DFT results

| formula | system | method | remark | atoms-in-molecules (AIM) charge on the W undergoing attack [e] | partial charge (Bader) on the leaving O [e] |
|---|---|---|---|---|---|
| amorphous-phase WO3 | reaction W-O + H2O → W-OH + H-O of one molecule with one W-O bond, at one 1.84 Å bond picked for a low product, with the attacked W bonded to 4 O, and the leaving O to 2 W at an angle of 122° to the bond, before the molecule comes | r2SCAN+rVV10 | a learned potential made the glass; its cells are open ones, with large voids | 2.89 | -1.07 |